{"compound": "Fd-3m diamond containing 2.8×10²¹ cm⁻³ of substitutional As (1.56% of all C sites)", "system": "neutral dopants arranged periodically, fixed undoped r2SCAN cell, without spin-orbit interaction", "method": "LAK on r2SCAN geometries", "remark": "not checked against measurements", "ratio of doped to pristine band group velocity at the Fermi level, with supercell folding corrected for": 0.95, "spectral weight retained by the unfolded band at EF [%]": 94, "fraction of the band's weight on arsenic at the Fermi surface [%]": 8.5, "replaced-atom character of the undoped band at the Fermi surface [%]": 1.6}
{"compound": "amorphous indium gallium zinc oxide with an atomic ratio of In:Ga:Zn = 1:3:6", "system": "H atom (of a hydroxyl; nearest O at 0.977 and 2.00 Å; its O has Ga at 1.89 Å (which has 4 O), Zn at 2.10 Å (5 O), Zn at 2.21 Å (4 O)) at interstitial H (charge +1; as a hydroxyl; nearest metals Zn at 2.3 Å, Ga at 2.5 Å, Ga at 2.6 Å, Zn at 2.7 Å and Ga at 3.1 Å)", "method": "r2SCAN meta-GGA", "remark": "such values missed their lab check, which had only other elements; a learned potential made the glass", "²H QCC (C_Q) [MHz]": 0.260, "asymmetry parameter η of the electric field gradient tensor": 0.01}
{"compound": "Ge(001)-(2×1)-Cl surface", "system": "reaction GeCl2(g) + Cl* → GeCl3* (insertion in a surface bond) at a surface Ge atom, surface cell area 2.56 nm²", "method": "transition-state theory on RPBE//r2SCAN+rVV10", "remark": "not checked against measurements", "log rate (base 10, s⁻¹ per free site) with the gas at 1 Torr as the initial state, at 300 °C": -9.7, "log rate (base 10, s⁻¹ per free site) with the gas at 1 Torr as the initial state, at 400 °C": -8.1, "log rate (base 10, s⁻¹ per free site) with the gas at 1 Torr as the initial state, at 500 °C": -6.9}
{"compound": "dissociation of adsorbed HfI into adsorbed Hf and adsorbed I on Hf/N-terminated HfN(100)", "method": "r2SCAN+rVV10//rev-vdW-DF2", "remark": "this method puts whole depositions too far uphill", "energy of reaction with all species adsorbed separately [eV]": 0.48}
{"compound": "cubic indium(III) oxide", "system": "Ti_In–O_i center, charge state +2, C1 symmetry", "method": "PBEsol at r2SCAN's lattice", "remark": "further local modes may be missing", "O–O bond length at the defect [Å]": 1.359}
{"compound": "sapphire (aluminum oxide)", "system": "Bi substituting for Al, spin-polarized, total moment 1 μB at charge state +1 and 0 μB at charge state 0", "method": "HISS", "remark": "such barriers missed their lab check, and real ones can be far lower", "classical hole-capture energy barrier from the crossing of the configuration-coordinate curves, initial charge 0 [eV]": 1.09, "Marcus activation energy for hole capture by the defect in charge state 0 [eV]": 0.78}
{"compound": "W(110), with half a layer of O in threefold hollows (2×1)", "system": "Cl atom (bonded to 3 W of the surface) of reacted SiMe3Cl (split into C3H9Si (on O) and Cl (on W)), coverage 0.88 per nm²", "method": "r2SCAN on r2SCAN+rVV10 geometries", "remark": "other products may be lower", "ground-state QTAIM charge of Cl [e]": -0.57, "net Bader charge of the core-ionized chlorine atom, core-hole charge included [e]": -0.05, "core-hole-induced increase in the adsorbate's Bader electron count (overestimates CT)": 0.49}
{"compound": "C on O's site with added F near the interface of amorphous SiO2 on amorphous InGaZnO4 (model 2)", "system": "at a depth of 3.7 Å in amorphous InGaZnO4 from interface 1", "method": "r2SCAN meta-GGA", "remark": "one site in one model; one charge is only metastable; the glass itself may hold the carrier; includes a wider rearrangement of the stack; an unsure charge correction; the same calculation in HSE06 missed its lab check", "Et − Ev (+5/+3), a-InGaZnO4 [eV]": 1.80, "Et − Ev (+4/+3), a-InGaZnO4 [eV]": -0.01, "Et − Ev (+3/+1), a-InGaZnO4 [eV]": 2.27}
{"compound": "gaseous Ti(OiPr)", "system": "name: isopropoxotitanium", "method": "binary-encounter-Bethe (BEB) theory on G0W0 levels//ωB97X-D3(BJ)", "remark": "not checked against measurements; a ground state's spin is unsure", "peak total electron-impact ionisation cross-section [Å²]": 16.1, "electron energy at the ionization cross section maximum [eV]": 72}
{"compound": "cristobalite-like germanium diselenide", "space_group": "No. 122", "system": "N_i defect", "method": "r2SCAN+rVV10 with HSE06 band edges", "remark": "a lower state may be missing", "charge-state transition level (+1/0) referenced to the VBM [eV]": 0.84, "charge-state transition level (+1/0) under the CBM [eV]": 1.54, "charge-state transition level (0/-1) referenced to the VBM [eV]": 1.35, "charge-state transition level (0/-1) under the CBM [eV]": 1.03}
{"compound": "reaction Al(CH3CH(CH2)CH3)3* → Al(CH3CH(CH2)CH3)2* + CH3CH(CH2)CH3* on Al-terminated θ-CuAl2(001) precovered with 1.6 Me-amd per nm²", "system": "1.83 nm² cell, Me-amd: N,N'-dimethylacetamidinate", "method": "harmonic transition-state theory on RPBE//rev-vdW-DF2", "remark": "may be too fast, as any rise to the separated fragments isn't counted", "log10 of the reactive sticking coefficient at 300 °C, neglecting site blocking by the layer": -19.0}
{"compound": "adsorbed CH2CCHCCH on Al-terminated NiAl(100)", "method": "r2SCAN+rVV10//rev-vdW-DF2", "remark": "the same calculation in rev-vdW-DF2 missed its lab check", "E_ads (negative if bound) [eV]": -4.85, "ΔEf [CH4(g)/H2(g) reference] [eV]": 5.49}
{"compound": "SiO2/GaN(1-100)", "system": "Si atom (bonded to 4 O at 1.58 to 1.67 Å; 2.8 Å from the defect's centre; 1.8 Å into the amorphous SiO2 from the interface) at an N vacancy with added 2 H (charge +3; 0.3 Å into the amorphous SiO2 from the interface) in a stack", "method": "PBEsol ΔSCF on HSE06 geometries", "remark": "atoms' shifts narrowly missed their lab check; one small model of the interface; atoms move off their sites; the passivant doesn't stay bonded at the defect; a lower structure may be missing; the frozen core made Si's shifts 12% too large in test molecules", "Si 2p CLS vs. mean BE inside defect-free a-SiO2 [eV]": 0.95, "Si 2p ΔBE (initial-state part, ref. mean BE inside a-SiO2 without the defect) [eV]": 1.39, "core-hole screening part of the silicon 2p XPS peak shift from the mean position inside the defect-free amorphous SiO2 layer [eV]": -0.44}
{"compound": "the aqueous cleavage of the Si-As bond of SiH2(OH)-AsH2 (a cluster model of arsenic-doped silicon) by OH⁻ with N(CH3)4⁺", "system": "3 further explicit waters, etchant at 1 mol/L, its parts already together, associative path", "method": "ωB97M-V/SMD//B3LYP-D4", "remark": "this method missed its lab check", "electronic energy change from the isolated reactants to the product complex [kJ/mol]": -136.6}
{"compound": "trigonal Ni2Al3", "space_group": "No. 164", "system": "migration of the carbon interstitial, fast-diffusion direction, parallel to the (001) plane", "method": "RPBE + harmonic transition-state theory on rescaled r2SCAN geometries and vibrations", "remark": "not checked against measurements", "common logarithm of the diffusion frequency factor D₀ in m²/s at 400 °C": -6.8}
{"compound": "a shorted capacitor of polar (Pca21) Hf0.5Zr0.5O2 (001) between Ti-ended TiN(111) electrodes", "system": "8 cation planes thick, ordered alloy, rock-salt TiN strained to fit the film, abrupt single-domain model, polarization counted from cubic fluorite, with W in place of the metal of the electrode's first plane at its top interface, polarized away from the top interface, planes counted from the interface that the polarization points away from", "method": "r2SCAN+rVV10", "remark": "not checked against measurements; the film became distorted at an interface", "layer-averaged cation Bader charge (cation layer 7) [e]": 2.54, "layer-averaged cation Bader charge (cation layer 8) [e]": 1.97}
{"compound": "cubic STO", "space_group": "No. 221", "system": "Ce_Sr defect", "method": "r2SCAN with HSE06 band edges", "remark": "less sure for a partly filled d or f shell; the host's gap is unsure; not checked against measurements", "charge-state transition level (+2/+1) referenced to the VBM [eV]": 1.93, "charge-state transition level (+2/+1) under the CBM [eV]": 1.40}
{"compound": "HfZrO4", "space_group": "Pc", "system": "Si on Hf's site next to interstitial O, polar orthorhombic phase, Hf and Zr in alternate (001) planes, charge +1, spin 1/2, about C1 symmetry, nucleus: O with 2 Zr at 2.11 to 2.29 Å and 2 Hf at 2.16 to 2.27 Å, 3.51 Å from the atom with the most spin", "method": "HSE06 hybrid DFT", "remark": "this charge is never the stable one", "¹⁷O hyperfine coupling (Axx + Ayy + Azz)/3 [MHz]": -6.97, "axial component of the ¹⁷O hyperfine tensor, (A∥ − A_iso)/2 [MHz]": -4.44, "¹⁷O CQ [MHz]": -1.45, "ηQ": 0.41, "spin density integrated over the atom's Voronoi cell [electrons]": 0.024, "s-orbital spin population in the atom's PAW sphere [electrons]": 0.001}
{"compound": "a-InZnO (In:Zn = 2:1)", "system": "O atom (neighbours Zn at 1.90 Å (which has 5 O), In at 2.09 Å (5 O), In at 2.13 Å (6 O), In at 2.25 Å (6 O)), quenched structure 6, no defects, broadening of 1 eV, energy axis shifted so the ZnO peak matches experiment", "method": "LAK with a full core hole on r2SCAN geometries", "remark": "not checked against measurements; a learned potential made the glass", "cross section at the 1st of 2 maxima in the O K-edge NEXAFS spectrum [Mb]": 0.89, "peak absorption cross section at the oxygen K edge (2nd peak out of 2) [Mb]": 0.91}
{"compound": "initially bare Cu(111), then modified (added F: 6.1 per nm²)", "system": "recoil ejection of CuF from the surface, kick along the outward normal to the group CuF as a whole with ligands that it shared with its neighbours, which has 9 Cu-Cu and 2 F-Cu bonds to the surface and whose Cu lies 1.44 Å below the highest atom, 0.66 nm² cell at 0 K, one trajectory after a recoil of 5.356 eV", "method": "r2SCAN molecular dynamics", "remark": "may be off, as the trajectory didn't conserve energy well", "restoring force on CuF at 145.53 fs [eV/Å]": 0.55, "restoring force on CuF at 181.49 fs [eV/Å]": 0.47, "restoring force on CuF at 217.45 fs [eV/Å]": 0.07}
{"compound": "clean nickel (111) surface", "system": "ordered monolayer of the alcohol C4H10O (R-OH → RO* + ½ H2, R = butyl), coverage 5.5 molecules nm⁻², 2 per surface cell", "method": "optB88-vdW on rev-vdW-DF2 geometries", "remark": "not checked against measurements; uncertain by about 0.2 μB", "change in spin moment of the ferromagnetic slab upon adsorption [μB per molecule]": 0.1}
{"compound": "clean monoclinic HfO2(001) surface", "system": "surface Hf atom (bonded to 6 O, and to Cl of the adsorbate; 1.1 Å below the adsorbate-free surface's top heavy atom) beside reacted AlCl3 (split into AlCl2 (on Hf and O) and Cl (on Hf)), θ = 0.95 nm⁻²", "method": "r2SCAN ΔSCF on r2SCAN+rVV10 geometries", "remark": "its lab check passed, but had no case like this; the surface is metastable, as it has a lower form; its calibration, in a metal, may not carry over; other products may be lower; less sure for a transition metal in a compound", "Hf 4f7/2 binding energy (referenced to the vacuum level of the adsorbate-free surface, calibrated to one measured line) [eV]": 22.27}
{"compound": "t-BaTiO3(001) (space group P4mm) between Co-terminated CoAl(001) electrodes in short circuit", "system": "film: 17 cation layers, termination: BaO, electrodes: CoAl (CsCl prototype) strained to the film, model: abrupt single-domain", "method": "PBEsol in Quantum ESPRESSO on r2SCAN+rVV10 geometries", "remark": "not checked against measurements; sensitive to spin; carriers spilled into the film in r2SCAN+rVV10, so barriers and fields reflect a pinned band edge, not the interface", "out-of-plane electric field Ez inside the film (negative if antiparallel to P) [MV/cm]": -1.8}
{"compound": "rhombohedral Bi2Se3", "space_group": "R-3m", "system": "Pd on Bi's site", "method": "r2SCAN+rVV10", "remark": "the spin is unsure", "unpaired-spin count for q = +1": 0.0, "unpaired-spin count for q = 0": 1, "Pd local moment for q = 0 (PAW sphere) [μ_B]": 0.37}
{"compound": "the aqueous cleavage of the Si-O bond of Si(OH)3-OAl(OH)2(H2O) (a cluster model of a silicate of Al) by HF with H3O⁺", "system": "3 further explicit waters, etchant at 1 mol/L, its parts already together, associative path", "method": "PBE0-D3(BJ)/SMD//B3LYP-D4", "remark": "this method missed its lab check; includes the metal's uptake of water; the metal may hold too few waters; forms with a further bridge, which can be much lower, were left out", "ΔG of the reactant complex vs. separated reactants (25 °C) [kJ/mol]": -56.9, "ΔG‡(TS1) vs. separated reactants (Si–F formation, 25 °C) [kJ/mol]": -1.3, "G(first intermediate, adduct) − G(separated reactants) at 25 °C [kJ/mol]": -11.7, "ΔG‡ of TS2 (2 H transfers) measured from the separated reactants at 25 °C [kJ/mol]": -1.7, "Gibbs free energy change from the separated reactants to the second intermediate, an adduct, at 25 °C [kJ/mol]": -31.6, "Gibbs free energy of TS3 (Si-O bond cleavage) relative to the separated reactants at 25 °C [kJ/mol]": -4.8}
{"compound": "HfAl2O5 (amorphous)", "system": "reaction Al-O + HCl → Al-Cl + H-O of one molecule with one Al-O bond, lowest value found among bonds of this type", "method": "r2SCAN on r2SCAN+rVV10 geometries", "remark": "the same calculation in r2SCAN+rVV10 missed its lab check on reaction energies; a learned potential made the glass; the search is unsure in glasses with a metal; includes a lasting rearrangement of the glass", "reaction energy relative to the gas-phase molecule and the pristine glass (negative = exothermic) [eV]": -0.05}
{"compound": "F diffusion along the coincidence interface of Rh(111) with bcc Ta(110)", "system": "6:5 coincidence cell, rotation angle 19.5°, Ta strained by -0.4% and -2.4%", "method": "r2SCAN meta-GGA", "remark": "this method missed its lab check; an idealized interface; the defect probably lies lower away from the interface", "F interstitial migration barrier along [-101] [eV]": 0.02, "F interstitial migration barrier along [1-21] [eV]": 2.28}
{"compound": "Hf0.5Zr0.5O2 in the tetragonal P42/nmc structure with Ho replacing 12.5% of the cations, charge-balanced by vacancies on 3.12% of the O sites", "system": "cell and ions relaxed to zero stress, single Hf14Zr14Ho4O62 SQS cell", "method": "r2SCAN meta-GGA", "remark": "not checked against measurements", "short lattice constant of the pseudocubic cell [Å]": 5.122, "intermediate pseudocubic lattice constant [Å]": 5.125, "long-axis lattice parameter of the pseudocubic cell [Å]": 5.174}
{"compound": "reaction MoI4(g) + SiHCl3(g) → Mo(SiCl3)I3(g) + HI(g)", "method": "r2SCAN-D4//ωB97X-D3(BJ)", "remark": "not checked against measurements", "ΔH_rxn at 298 K [kJ/mol]": 96.0}
{"compound": "gaseous ZnH2", "system": "name: zinc dihydride", "method": "G0W0@ωB97X-D3(BJ)//ωB97X-D3(BJ)", "remark": "not checked against measurements", "BE of occupied level 2 (levels counted from the highest, degeneracies grouped) [eV]": 12.6, "BE of occupied level 3 (levels counted from the highest, degeneracies grouped) [eV]": 17.5, "BE of occupied level 4 (levels counted from the highest, degeneracies grouped) [eV]": 17.7}
{"compound": "Mo(PF3)6* → Mo(PF3)5* + PF3* on Si-terminated Mo3Si(110)", "method": "harmonic transition-state theory on RPBE//rev-vdW-DF2", "log10 of the reaction probability per incident gas molecule at 300 °C": -21.3}
{"compound": "a-InZnO (In:Zn = 1:1)", "system": "O atom (bonded to 1 In and 3 Zn at 1.95 to 2.13 Å), non-defective cell, melt-quench realization 7", "method": "LAK on r2SCAN geometries", "remark": "such values missed their lab check; a learned potential made the glass", "¹⁷O quadrupolar coupling constant C_Q [MHz]": 2.08}